First-principles data

Crystal  Space group  Case  Functional  Remark  Result
baddeleyite (ZrO<sub>2</sub>)  -  Cl-F pair (ClO–FO), charge -1, spin 1/2, on the O site with 3 Zr at a mean 2.09 Å and the O site with 3 Zr at a mean 2.09 Å, about C1 symmetry, nucleus: Zr with 5 O at 2.11 to 2.27 Å, 1 F at 2.35 Å and 1 Cl at 2.41 Å, 4.52 Å from the atom with the most spin  r2SCAN on HSE06 geometries  this charge is never the stable one  local spin population from Voronoi analysis -0.002 electrons
4H-SiC  -  P on the Si site complexed with vanadium on the Si site, 4H polytype, charge +1, spin 1/2, on the quasi-cubic site of Si and the quasi-cubic site of Si, about C1 symmetry, nucleus: Si with 4 C at 1.88 to 1.89 Å, 3.06 Å from the atom with the most spin  HSE06  -  local spin population from Voronoi analysis 0.009 electrons; local s-channel spin population (PAW-sphere projection) 0.003 electrons; p-orbital spin population in the atom's PAW sphere 0.005 electrons
Si2N2O  Cmc21  Ni on Si's site, charge +1, spin 5/2, about C1 symmetry, nucleus: Si with 1 O at 1.61 Å and 3 N at 1.71 to 1.76 Å, 3.12 Å from the atom with the most spin  DD-PBE0 on HSE06 geometries  -  local spin population from Voronoi analysis 0.005 electrons
ordered Hf<sub>0.5</sub>Zr<sub>0.5</sub>O<sub>2</sub>  Pc  Al-F pair (AlZr–FO), polar orthorhombic phase, Hf and Zr in alternate (001) planes, charge -1, spin 1/2, on the O site with 1 Hf and 2 Zr at a mean 2.11 Å, about C1 symmetry, nucleus: F with 1 Al at 1.93 Å, 1 Hf at 2.42 Å and 1 Zr at 2.47 Å, part of the defect, 2.47 Å from the atom with the most spin  r2SCAN on HSE06 geometries  -  local spin population from Voronoi analysis 0.050 electrons
A-La<sub>2</sub>O<sub>3</sub>  -  Ge-H pair (Ge<sub>La</sub>–H<sub>i</sub>), charge +1, spin 1/2, about Cs symmetry, nucleus: La with 7 O at 2.34 to 2.66 Å, 3.45 Å from the atom with the most spin  PBEsol on HSE06 geometries  this charge is never the stable one  local spin population from Voronoi analysis 0.006 electrons
monoclinic HfO<sub>2</sub>  P2<sub>1</sub>/c  La-Li pair (La<sub>Hf</sub>–Li<sub>i</sub>), charge +1, spin 1/2, about C1 symmetry, nucleus: La with 7 O at 2.23 to 2.47 Å, part of the defect, 4.44 Å from the atom with the most spin  HSE06  -  local spin population from Voronoi analysis 0.012 electrons; local s-channel spin population (PAW-sphere projection) 0.002 electrons; p-orbital spin population in the atom's PAW sphere 0.008 electrons; d-orbital spin population in the atom's PAW sphere 0.001 electrons; f-electron spin density integrated over the atomic PAW sphere 0.001 electrons
C  Fd-3m  substitutional Au atom (AuC), charge +2, spin 1/2, about C3v symmetry, nucleus: C with 4 C at 1.53 to 1.57 Å, 2.56 Å from the atom with the most spin, mean of 6 alike  r2SCAN on HSE06 geometries  -  local spin population from Voronoi analysis 0.009 electrons
zinc-blende InP  -  S-vacancy pair (SP–VIn), charge 0, spin 1, about Cs symmetry, nucleus: P with 4 In at 2.56 to 2.57 Å, 4.07 Å from the atom with the most spin, mean of 2 alike  HSE06  the ground state is unsure  local spin population from Voronoi analysis 0.042 electrons; local s-channel spin population (PAW-sphere projection) 0.002 electrons; p-orbital spin population in the atom's PAW sphere 0.024 electrons
corundum (Al<sub>2</sub>O<sub>3</sub>)  -  C-Si pair (CAl–SiAl), charge +1, spin 1/2, about C3 symmetry, nucleus: Si with 6 O at 1.77 to 1.87 Å, part of the defect, 3.58 Å from the atom with the most spin  PBEsol on HSE06 geometries  -  local spin population from Voronoi analysis 0.000 electrons
beta-Ga2O3  C2/m  C on O's site next to Ti on Ga's site, charge 0, spin 1/2, on the Ga site with 6 O at a mean 2.00 Å and the O site with 3 Ga at a mean 1.87 Å, about Cs symmetry, nucleus: Ti with 1 C at 1.91 Å and 5 O at 1.92 to 2.15 Å, part of the defect, 1.91 Å from the atom with the most spin  PBEsol on HSE06 geometries  this charge is never the stable one  local spin population from Voronoi analysis 0.143 electrons
wurtzite GaN  P63mc  Al on Ga's site next to Mn on Ga's site, charge +1, spin 3/2, about C1 symmetry, nucleus: Mn with 4 N at 1.87 to 1.93 Å, part of the defect and with the most spin  DD-PBE0 on HSE06 geometries  -  local spin population from Voronoi analysis 3.005 electrons
cubic Y<sub>2</sub>O<sub>3</sub>  Ia-3  N-vacancy pair (NO–VY), charge +1, spin 1/2, on the Y site with 6 O at a mean 2.28 Å, about C1 symmetry, nucleus: Y with 6 O at 2.22 to 2.43 Å, 3.62 Å from the atom with the most spin  DD-PBE0 on HSE06 geometries  -  local spin population from Voronoi analysis 0.002 electrons
zinc-blende Si<sub>0.5</sub>Ge<sub>0.5</sub>  -  Ga-vacancy pair (GaSi–VSi), an ordered alloy, charge 0, spin 1/2, about C1 symmetry, nucleus: Ge with 2 Si at 2.43 to 2.45 Å and 1 Ga at 2.56 Å, 3.63 Å from the atom with the most spin  r2SCAN on HSE06 geometries  -  local spin population from Voronoi analysis 0.045 electrons
Si-I  -  S-N pair (S<sub>Si</sub>–N<sub>i</sub>), charge 0, spin 1/2, about Cs symmetry, nucleus: Si with 4 Si at 2.36 to 2.37 Å, 5.91 Å from the atom with the most spin, mean of 2 alike  HSE06  the cell is far too small for this state  local spin population from Voronoi analysis 0.010 electrons; local s-channel spin population (PAW-sphere projection) 0.002 electrons; p-orbital spin population in the atom's PAW sphere 0.002 electrons
zircon (ZrSiO<sub>4</sub>)  -  P-Y pair (PSi–YZr), charge +1, spin 1/2, about Cs symmetry, nucleus: Si with 4 O at 1.59 to 1.69 Å, 1.69 Å from the atom with the most spin  PBEsol on HSE06 geometries  -  local spin population from Voronoi analysis -0.007 electrons
rock-salt MgO  -  Sc-H pair (Sc<sub>Mg</sub>–H<sub>i</sub>), charge +1, spin 1/2, about C3v symmetry, nucleus: Sc with 1 H at 1.93 Å and 6 O at 2.11 to 2.13 Å, part of the defect, 1.93 Å from the atom with the most spin  HSE06  this charge is never the stable one  local spin population from Voronoi analysis 0.044 electrons; p-orbital spin population in the atom's PAW sphere 0.004 electrons; d-orbital spin population in the atom's PAW sphere 0.063 electrons
rutile SnO2  P42/mnm  Zn on Sn's site, charge 0, spin 1, about C2v symmetry, nucleus: Sn with 6 O at 2.05 to 2.08 Å, 4.8 Å from the atom with the most spin, mean of 4 alike  HSE06  a lower, rearranged state exists  local spin population from Voronoi analysis 0.000 electrons
zinc-blende GaP  F-43m  Si-Te pair (SiGa–TeP), charge +1, spin 1/2, about C3v symmetry, nucleus: Te with 3 Ga at 2.64 Å and 1 Si at 2.87 Å, part of the defect, 2.87 Å from the atom with the most spin  HSE06  this charge is never the stable one  local spin population from Voronoi analysis 0.037 electrons; local s-channel spin population (PAW-sphere projection) 0.016 electrons; p-orbital spin population in the atom's PAW sphere 0.016 electrons; d-orbital spin population in the atom's PAW sphere 0.002 electrons
w-AlN  -  C-Ti pair (CN–TiAl), charge -1, spin 1/2, about Cs symmetry, nucleus: Al with 4 N at 1.85 to 1.90 Å, 3.14 Å from the atom with the most spin, mean of 2 alike  DD-PBE0 on HSE06 geometries  -  local spin population from Voronoi analysis 0.005 electrons
alpha-quartz SiO<sub>2</sub>  -  Hf-S pair (HfSi–SO), charge +1, spin 1/2, about C1 symmetry, nucleus: Hf with 5 O at 1.89 to 2.54 Å and 1 S at 2.74 Å, part of the defect, 2.74 Å from the atom with the most spin  HSE06  -  local spin population from Voronoi analysis -0.011 electrons; d-orbital spin population in the atom's PAW sphere -0.008 electrons
diamond-cubic Ge  Fd-3m  B on Ge's site next to S on Ge's site, at the measured lattice, charge 0, spin 1/2, about Cs symmetry, nucleus: Ge with 4 Ge at 2.44 to 2.45 Å, 6.1 Å from the atom with the most spin  r2SCAN on HSE06 geometries  -  local spin population from Voronoi analysis 0.026 electrons